Computed values

compound & space group & system & method & E_vac − E_F [eV] \\
\hline
PtCu2 & P-3m1 & (10-10) surface, 11.6 Å film & HSE12s & 4.78 \\
NbTiHfN3 & P3m1 & (11-20) face, 4.6-Å-thick slab & HSE06 & 3.39 \\
Ag4SbSe4 & C2/m & (110) face, 14.7-Å-thick slab & HSE06 & 5.62 \\
AlRhIrMg & F-43m & (110) face, 10.7-Å-thick slab & vdW-DF2 & 4.74 \\
Pt2CoFe2Mn & P4mm & (110) face, 7.4-Å-thick slab & PBEsol & 4.97 \\
Y2ZrIr3 & P63/mmc & (10-10) surface, 4.9 Å film & PBEsol & 3.41 \\
YbOBr & P4/nmm & two-dimensional (2D) nanosheet, 3 monolayers & r2SCAN+D3(BJ) & 7.11 \\
Ni2CaP4 & Fddd & (010) face, 4.6-Å-thick slab & r2SCAN & 4.09 \\